Compound; System; Method; Remark; Result
pristine (100) face of TiN; ordered monolayer of the phosphonic acid C8H19O3P (R-PO(OH)2 → RPO3* + H2, R = octyl), coverage 3.2 molecules nm⁻², 2 per surface cell; r²SCAN+rVV10 on rev-vdW-DF2 geometries; not checked against measurements; "reaction energy per molecule (from the uncoated surface and the gas, negative if favourable) -3.97 eV; work function of the uncoated surface 2.79 eV"
bare Cu(111); ordered monolayer of the thiol C12H23F3S (R-SH → RS* + ½ H2, R = 12,12,12-trifluorododecyl), 4.55 molecules per nm², 1 per cell; optB88-vdW on rev-vdW-DF2 geometries; "not checked against measurements; without the metal adatoms that real thiolates bind"; reaction energy per molecule (from the uncoated surface and the gas, negative if favourable) -2.54 eV
bare monoclinic HfO2(-111) substrate; ordered monolayer of the carboxylic acid C13H10O2 (R-COOH → RCOO* + H*, R = biphenyl-4-yl, H* on a surface anion), coverage 2.29 molecules nm⁻², 1 per surface cell; rev-vdW-DF2; not checked against measurements; "reaction energy per molecule (from the uncoated surface and the gas, negative if favourable) -3.06 eV; reaction energy per area (from the uncoated surface and the gas, negative if favourable) -7.0 eV/nm²"
pristine (110) facet of Mo; ordered monolayer of the amine C18H39N (R-NH2 → RNH2*, R = octadecyl), coverage 4.77 molecules nm⁻², 1 per surface cell; optB88-vdW on rev-vdW-DF2 geometries; not checked against measurements; reaction energy per molecule (from the uncoated surface and the gas, negative if favourable) -3.11 eV
clean alpha-Al2O3 (0001); ordered monolayer of the phosphonic acid C6H6F9O3P (R-PO(OH)2 → RPO3H* + H*, R = 1H,1H,2H,2H-perfluorohexyl, H* on a surface anion), coverage 2.04 molecules nm⁻², 2 per surface cell; rev-vdW-DF2; "not checked against measurements; protons moved, so the layer isn't quite the equation's product; includes a rearrangement of the surface"; "reaction energy per molecule (from the uncoated surface and the gas, negative if favourable) -4.54 eV; reaction energy per area (from the uncoated surface and the gas, negative if favourable) -9.3 eV/nm²"
bare Ru(0001); ordered monolayer of the thiol C2H6S (R-SH → RS* + ½ H2, R = ethyl), 3.97 molecules per nm², 1 per cell; optB88-vdW on rev-vdW-DF2 geometries; not checked against measurements; reaction energy per molecule (from the uncoated surface and the gas, negative if favourable) -2.21 eV
bare anatase TiO2(101); ordered monolayer of the phosphonic acid C10H6F17O3P (R-PO(OH)2 → RPO3H* + H*, R = 1H,1H,2H,2H-perfluorodecyl, H* on a surface anion), 3.45 molecules per nm², 2 per cell; BEEF-vdW on rev-vdW-DF2 geometries; not checked against measurements; reaction energy per molecule (from the uncoated surface and the gas, negative if favourable) -2.55 eV
bare monoclinic WO3(001) substrate; ordered monolayer of the thiol C8H18S (R-SH → RS* + H*, R = octyl, H* on a surface anion), coverage 1.84 molecules nm⁻², 1 per surface cell; BEEF-vdW on rev-vdW-DF2 geometries; "not checked against measurements; protons moved, so the layer isn't quite the equation's product"; reaction energy per molecule (from the uncoated surface and the gas, negative if favourable) -1.00 eV
pristine (110) facet of W; ordered monolayer of the carboxylic acid C12H24O3 (R-COOH → RCOO* + ½ H2, R = 11-hydroxyundecyl), coverage 4.04 molecules nm⁻², 2 per surface cell; rev-vdW-DF2; not checked against measurements; "reaction energy per molecule (from the uncoated surface and the gas, negative if favourable) -3.06 eV; reaction energy per area (from the uncoated surface and the gas, negative if favourable) -12.4 eV/nm²; work function of the uncoated surface 5.07 eV"
pristine (111) facet of Ir; ordered monolayer of the thiol C8H18S (R-SH → RS* + ½ H2, R = octyl), coverage 3.93 molecules nm⁻², 1 per surface cell; optB88-vdW on rev-vdW-DF2 geometries; "not checked against measurements; a thicker slab probably binds a little more strongly"; reaction energy per molecule (from the uncoated surface and the gas, negative if favourable) -2.59 eV
pristine (0001) facet of Co; ordered monolayer of the phosphonic acid C11H25O3P (R-PO(OH)2 → RPO3H* + ½ H2, R = undecyl), coverage 3.81 molecules nm⁻², 1 per surface cell; BEEF-vdW on rev-vdW-DF2 geometries; not checked against measurements; "reaction energy per molecule (from the uncoated surface and the gas, negative if favourable) -1.56 eV; work function of the uncoated surface 5.14 eV"
pristine (111) facet of Au; ordered monolayer of the carboxylic acid C19H38O2 (R-COOH → RCOO* + ½ H2, R = octadecyl), coverage 4.58 molecules nm⁻², 1 per surface cell; optB88-vdW on rev-vdW-DF2 geometries; "not checked against measurements; without the herringbone reconstruction"; reaction energy per molecule (from the uncoated surface and the gas, negative if favourable) -1.90 eV
pristine (111) face of Cu2O; ordered monolayer of the thiol C4H10S (R-SH → RS* + H*, R = butyl, H* on a surface anion), coverage 3.23 molecules nm⁻², 1 per surface cell; BEEF-vdW on rev-vdW-DF2 geometries; "not checked against measurements; a non-stoichiometric surface may be more stable; includes a rearrangement of the surface"; reaction energy per molecule (from the uncoated surface and the gas, negative if favourable) -1.75 eV